Simulation summary

In₂B₃N₅ in I-4m2 by r2SCAN (remark: doubtful) => directionally averaged hole effective mass (harmonic mean) 0.506 m₀